{"formula": "a single Ru adatom on Mo(110) with Au in a quarter of its top layer", "xc": "RPBE", "remark": "the same calculation in r2SCAN+rVV10 missed its lab check on metal adatoms; the added element's arrangement is assumed", "Eb of the adatom relative to the free atom (negative = bound) [eV]": -5.628}
{"formula": "B adatom on Cu(111)", "xc": "DFT (PBEsol)", "remark": "not checked against measurements", "Eb of the adatom relative to the free atom (negative = bound) [eV]": -4.613}
{"formula": "single Co adatom on Ta(110) covered by one pseudomorphic Nb layer", "xc": "RPBE", "remark": "the same calculation in r2SCAN+rVV10 missed its lab check on metal adatoms; functionals disagree on its spin; the added element's arrangement is assumed", "Eb of the adatom relative to the free atom (negative = bound) [eV]": -3.926}
{"formula": "a single Co adatom on Ti(0001)", "xc": "r2SCAN+rVV10", "remark": "this method missed its lab check on metal adatoms; functionals disagree on its spin", "Eb of the adatom relative to the free atom (negative = bound) [eV]": -4.150}
{"formula": "single adsorbed copper atom on (0001)-oriented ruthenium strained 1.5% in biaxial tension", "xc": "r2SCAN+rVV10", "remark": "this method missed its lab check on metal adatoms", "Eb of the adatom relative to the free atom (negative = bound) [eV]": -3.673}
{"formula": "single Mo adatom on W(110) covered by one pseudomorphic Pt layer", "xc": "RPBE", "remark": "the same calculation in r2SCAN+rVV10 missed its lab check on metal adatoms; functionals disagree on its spin; the added element's arrangement is assumed", "Eb of the adatom relative to the free atom (negative = bound) [eV]": -2.984}
{"formula": "single Rh adatom on bare wurtzite ZnO(10-10)", "xc": "DFT (PBEsol)", "remark": "the same calculation in r2SCAN+rVV10 missed its lab check on metal adatoms", "Eb of the adatom relative to the free atom (negative = bound) [eV]": -2.754}
{"formula": "single nickel adatom on the silicon (100)-(2×1) surface with one chlorine atom bonded to every dimer atom", "xc": "DFT (PBEsol)", "remark": "the same calculation in r2SCAN+rVV10 missed its lab check on metal adatoms; it lies within the top layers, so is no ordinary adatom", "Eb of the adatom relative to the free atom (negative = bound) [eV]": -5.070}
{"formula": "single Ru adatom on the Co(0001) surface whose outermost layer is one-quarter Zn", "xc": "RPBE", "remark": "the same calculation in r2SCAN+rVV10 missed its lab check on metal adatoms; the added element's arrangement is assumed", "Eb of the adatom relative to the free atom (negative = bound) [eV]": -4.235}
{"formula": "a single Zn adatom on graphene", "xc": "r2SCAN+rVV10", "remark": "this method missed its lab check on metal adatoms", "Eb of the adatom relative to the free atom (negative = bound) [eV]": -0.146}
{"formula": "Co monomer on monolayer MoTe2", "xc": "HSE06+D3(BJ)//r2SCAN+rVV10", "remark": "the same calculation in r2SCAN+rVV10 missed its lab check on metal adatoms; the adatom is metastable, as it's lower once it enters or rearranges the surface", "Eb of the adatom relative to the free atom (negative = bound) [eV]": -1.292}
{"formula": "one Pt ad-atom on Pt(111) covered by 1.0 ML of pseudomorphic Ag", "xc": "RPBE", "remark": "the same calculation in r2SCAN+rVV10 missed its lab check on metal adatoms; the added element's arrangement is assumed", "Eb of the adatom relative to the free atom (negative = bound) [eV]": -3.148}
{"formula": "single adsorbed iridium atom on (111)-oriented rhodium strained 1.5% in biaxial tension", "xc": "r2SCAN+rVV10", "remark": "this method missed its lab check on metal adatoms; functionals disagree on its spin; the slab's magnetism may be an artefact", "Eb of the adatom relative to the free atom (negative = bound) [eV]": -5.272}
{"formula": "individual Cu atom on an uncovered InP(110) substrate", "xc": "rev-vdW-DF2", "remark": "the same calculation in r2SCAN+rVV10 missed its lab check on metal adatoms", "Eb of the adatom relative to the free atom (negative = bound) [eV]": -2.234}
{"formula": "Ru adatom on Re(0001)", "xc": "RPBE", "remark": "the same calculation in r2SCAN+rVV10 missed its lab check on metal adatoms", "Eb of the adatom relative to the free atom (negative = bound) [eV]": -5.161}
{"formula": "individual W atom on an uncovered AlN(10-10) substrate", "xc": "HSE06+D3(BJ)//r2SCAN+rVV10", "remark": "the same calculation in r2SCAN+rVV10 missed its lab check on metal adatoms", "Eb of the adatom relative to the free atom (negative = bound) [eV]": -3.388}
{"formula": "Ru adatom on Ir(110)", "xc": "r2SCAN+rVV10", "remark": "this method missed its lab check on metal adatoms; the program warned about an electronic state; functionals disagree on its spin; the slab's magnetism may be an artefact", "Eb of the adatom relative to the free atom (negative = bound) [eV]": -6.147}
{"formula": "individual Au atom on an uncovered TiN(100) substrate", "xc": "RPBE", "remark": "the same calculation in r2SCAN+rVV10 missed its lab check on metal adatoms; the program warned about an electronic state", "Eb of the adatom relative to the free atom (negative = bound) [eV]": -2.024}
{"formula": "individual Si atom on an uncovered GaN(10-10) substrate", "xc": "r2SCAN+rVV10", "remark": "not checked against measurements; the adatom is metastable, as it's lower once it enters or rearranges the surface", "Eb of the adatom relative to the free atom (negative = bound) [eV]": -3.587}
{"formula": "individual Ru atom on an uncovered TaC(100) substrate", "xc": "rev-vdW-DF2", "remark": "the same calculation in r2SCAN+rVV10 missed its lab check on metal adatoms", "Eb of the adatom relative to the free atom (negative = bound) [eV]": -5.193}
{"formula": "a single Mo adatom on bare ZrN(100)", "xc": "RPBE", "remark": "the same calculation in r2SCAN+rVV10 missed its lab check on metal adatoms; the program warned about an electronic state", "Eb of the adatom relative to the free atom (negative = bound) [eV]": -2.370}
{"formula": "single Ir adatom on bare W-terminated WC(0001)", "xc": "rev-vdW-DF2", "remark": "the same calculation in r2SCAN+rVV10 missed its lab check on metal adatoms", "Eb of the adatom relative to the free atom (negative = bound) [eV]": -7.664}